Computed values

| Formula | Symmetry | Case | Functional | Remark | Result |
|---|---|---|---|---|---|
| MoW2Ta2 | I4mm | (001) biaxial strain, ε = +3% | PBE | - | a 3.319 Å; unit cell dimension c 15.81 Å; ρ 15.73 g/cm3; average nearest-neighbour interatomic distance 2.808 Å; minimum first-shell distance around Ta 2.824 Å; maximum distance from Ta to its first-shell neighbors 3.319 Å |
| MoW2Ta | P2/m | - | PBE | without LO-TO splitting | highest optical phonon frequency at Γ 235 cm⁻¹ |
| molybdenum dioxide | - | 2D form | rSCAN | - | electron affinity (EA) 5.91 eV |
| cesium telluride | P63/mmc | - | PET-MAD-S 1.6 (machine-learned potential) | - | atomic volume 47.4 Å³/atom |